Computed values

Q: What does r2SCAN+rVV10 give for P42/nmc-phase ZrO$_{2}$ whose cation sites are 3.12% Be and whose O sites are 1.56% vacant, the vacancies compensating the dopant (clamped to the polar phase's (111) plane at +2% biaxial strain, in its own lowest orientation, one quasi-random Zr31BeO63 cell) (remark: the tetragonal cell is distorted, and is tetragonal only on average)?
A: The average Z*$_{Born}$(Be) is 2.05 e, the average Z*$_{Born}$(Zr) is 5.34 e and the average Z*$_{Born}$(O) is -2.66 e.

Task: estimate the r2SCAN+rVV10 result for P42/nmc-phase HfO$_{2}$ whose cation sites are 3.12% Be and whose O sites are 1.56% vacant, the vacancies compensating the dopant (clamped to the polar phase's (001) plane at 0% biaxial strain, in its own lowest orientation, one quasi-random Hf31BeO63 cell) (remark: the tetragonal cell is distorted, and is tetragonal only on average).
Answer: average Z*$_{Born}$(Be) 2.03 e, average Z*$_{Born}$(Hf) 5.18 e and average Z*$_{Born}$(O) -2.58 e